DFT results

Calculations on monoclinic Ag₂ZnCoTeO₆ (C2) with r²SCAN+rVV10 yield a highest spin magnetic moment among all atomic sites of 2.670 μ_B.
Calculations on a Zr_Mo center (6-fold site) in monoclinic pentamolybdenum trisilicide (Mo₅Si₃) (C2/c) (1 in 20) with DFT (r2SCAN) yield an energy of substitution of 0.1 eV.